First-principles data

Task: estimate the BLYP result for TiPtCoCu (space group P2₁/m) (remark: doubtful: it includes the strain energy of another functional's geometry).
Answer: TiPtCu₂–TiPtCo₂ mixing energy (P21/m endmembers as reference) 28.84 meV per atom